With WC, we obtain for Fe$_{3}$Cu [Cmmm, no. 65] an electronic density of states near the Fermi level (within about 0.2 eV) of 0.906 states/eV per atom, a degree of spin polarisation around E$_{F}$ of -24.69 % and a largest local magnetic moment (spin contribution) of 2.430 Bohr magnetons.

Calculations on ordered GaP$_{0.5}$Sb$_{0.5}$ [R$\bar{3}$m, no. 166] (cell parameters taken from In$_{2}$PSb) with PET-OMat-S (machine-learned potential) yield a lowest optical phonon frequency at Γ (imaginary shown as negative) of -41.72 cm^-1.